First-principles data

orthorhombic YScCu2O2TeSe in Imm2, #44 by DFT-HSE06 => theoretical E_gap 1.72 eV
orthorhombic GeSi3C3Sn in Amm2, #38, arsenic atom occupying a carbon lattice site (4-fold site), 1 out of 12 by r2SCAN-L => density of states within about 0.4 eV of the Fermi energy 0.112 states/eV per atom
trigonal MnFeCoNi in P3m1, #156, (11-20)-oriented surface, film 3.7 angstroms in thickness by DFT-PBEsol => theoretical E_gap 0.00 eV
hexagonal Y3Au2Ag3 in P-62m, #189 by DFT-r2SCAN => density of states within about 0.2 eV of the Fermi energy 0.549 states/eV per atom
cubic Ta3Sn in Pm-3n, #223, bismuth atom occupying a tantalum lattice site, 1 out of 24 by DFT-HSE06 => density of states within about 0.4 eV of the Fermi energy 0.541 states/eV per atom
tetragonal Hf3Zr2CN4 in I4/mmm, #139, (1 1 0)-oriented surface, film 4.5 angstroms in thickness by HSE12s => WF 2.70 eV
hexagonal ZrPtGa in P6_3/mmc, #194, neutral platinum vacancy defect, 36-site supercell, all Δμ = 0 relative to the elemental phases by PET-MAD-S 1.6 (machine-learned potential) => E_form 2.46 eV
MnAl2Ge, (001)-oriented slab, slab thickness of about 8 Å, indexed in the ordered cell, Al atoms nearest the surface replaced with Ga by PBEsol+SOC => total magnetic moment per atom 0.55 Bohr magnetons per atom
orthorhombic MgVO3 in Cmcm, #63, nickel atom occupying a vanadium lattice site, x_Ni = 16.7% by DFT-PBEsol (remark: doubtful: the moment doesn't fit the electron count, so bands are partly filled on this k-mesh) => theoretical largest spacing between adjacent energy levels near the Fermi level 0.338 eV, theoretical HOMO-LUMO gap 0.000 eV
monoclinic Cd5B3O9Cl in Cm, #8 by DFT-HSE06 => theoretical largest spacing between adjacent energy levels near the Fermi level 3.476 eV, theoretical HOMO-LUMO gap 3.476 eV
orthorhombic MgZrCo in Cmcm, #63, (0 0 1)-oriented surface, film 11.9 angstroms in thickness by vdW-DF-cx => WF 3.12 eV
cubic MnRhNiAl in F-43m, #216 by PBEsol+DMFT => maximum long-time d-shell magnetic moment in the paramagnetic phase 3.670 Bohr magnetons, largest equal-time local magnetic moment of any d shell 3.811 Bohr magnetons
tetragonal La2Cu3GaGe4 in P-4m2, #115 by r2SCAN+SOC => density of states within about 0.4 eV of the Fermi energy 0.255 states/eV per atom
trigonal RbKCd2As2 in P-3m1, #164, (11-20)-oriented surface, film 9.0 angstroms in thickness by DFT-HSE06 => theoretical minimum direct band gap 1.334 eV
L12 VPd3, lanthanum atom occupying a vanadium lattice site, 1 out of 8 by DFT-r2SCAN (remark: doubtful) => volume change per atom 3.008 %
Hf3TaS4Se4 in Cm by HSE06+D3(BJ) => density of states within about 0.4 eV of the Fermi energy 0.210 states/eV per atom
tetragonal Ag2InGaTe4 in I-42m, #121, (1 0 0)-oriented surface, film 9.4 angstroms in thickness by WC => electron affinity χ 4.01 eV
tetragonal Sr3YZn4 in P4/mmm, #123, (1 1 0)-oriented surface, film 13.2 angstroms in thickness by DFT-PBEsol => WF 2.97 eV
hexagonal HfTiAsP in P6_3mc, #186 by DFT-r2SCAN => lattice parameter a 3.642 Å, lattice constant c 12.20 Å
MnAu8Cu2 in C2/m, (110) surface, 7.7 Å film by DFT-r2SCAN (remark: doubtful: the result may have an error that comes from the set-up or the analysis) => maximum site-projected spin moment 4.410 Bohr magnetons
SiN2 in Pa-3, Ag substituting for Si, 1 in 16 by SOGGA => M_tot per cell 0.999 Bohr magnetons, maximum site-projected spin moment 0.294 Bohr magnetons
monoclinic Ga5Al3Sb8 in Pm, #6, zinc atom occupying an aluminum lattice site (site 2 of 2), 1 out of 6 by DFT-r2SCAN => lattice parameter a 7.522 Å, unit-cell parameter b 8.700 Å, lattice constant c 7.523 Å, avg. dopant–NN distance (4 neighbors) 2.625 Å, volume change per atom -0.446 %
monoclinic Mg5Rh6Cu in C2/m, #12, gold atom occupying a rhodium lattice site (next to 2 Cu, 6 Mg and 6 Rh), 1 out of 12 by DFT-PBEsol => substitution energy -0.83 eV
tetragonal ScZrRuGa in P4mm, #99, cadmium atom occupying a scandium lattice site, 1 out of 8 by DFT-r2SCAN => lattice parameter a 3.273 Å, lattice constant c 6.638 Å, avg. dopant–NN distance (14 neighbors) 3.026 Å, volume change per atom -0.047 %
monoclinic Na2Cu2CrTe4 in C2/m, #12 by DFT-HSE06 => total magnetic moment per atom 0.30 Bohr magnetons per atom
trigonal Mg2MnI6 in P-31m, #162 by LAK (remark: doubtful) => hole effective mass (harmonic mean over directions) 1.121 m₀
rhombohedral Sc2GeTe in R3m, #160, (11-20)-oriented surface, film 4.0 angstroms in thickness by MS-B86bl => electron affinity χ 3.70 eV
tetragonal Fe6CoGe in P4/mmm, #123, gallium atom occupying a cobalt lattice site, 1 out of 4 by DFT-PBEsol => substitution energy -0.57 eV
tetragonal Y2MnCuC in P4/mmm, #123 by BEEF-vdW (remark: not the ground state) => density of states within about 0.4 eV of the Fermi energy 0.799 states/eV per atom, spin polarization near the Fermi level -40.07 %, maximum site-projected spin moment 2.472 Bohr magnetons
monoclinic PtTa2S6 in C2/m, #12 by rVV10 => E_f -0.97 eV/atom
orthorhombic Ga2Al3PAs4 in Imm2, #44, neutral gallium vacancy defect (next to 4 As), simulation box of 30 atoms by DFT-r2SCAN => mean outward relaxation of the nearest neighbours around the defect -0.095 Å, maximum host-atom displacement Δr_max 0.098 Å
scheelite HfGeO4, rhenium atom occupying a hafnium lattice site, 1 out of 10 by DFT-r2SCAN (remark: doubtful: two programs disagree under PBEsol) => substitution energy 9.49 eV